DFT results

SiH3SiH2 adsorbed on Ru/Si-terminated CsCl-type RuSi(110) precovered with 7.2 Cl per nm², 0.97 nm² cell by rev-vdW-DF2 (remark: the surface itself rearranges; an adsorbate has partly split) => net QTAIM charge on the adsorbate 0.68 e, change in surface work function after adsorption -0.21 eV, highest harmonic wavenumber of the adsorbate 2179 cm-1
pyridine adsorbed on bare Si(111), with adatoms and rest atoms (2×2), coverage 0.65 × 10¹⁴ cm⁻², molecular state by r2SCAN+rVV10 (remark: some Bader basins are ill defined) => net atoms-in-molecules (Bader) charge on the adsorbate -1.21 e